First-principles data

Task: estimate the DFT-r2SCAN result for Al2Ga3Y in P-3m1.
Answer: mean atomic volume 18.5 Å^3/atom

Q: What does DFT-HSE06 give for Sn2InAu4Sb in Pmm2?
A: The calculated band-gap energy is 0.00 eV.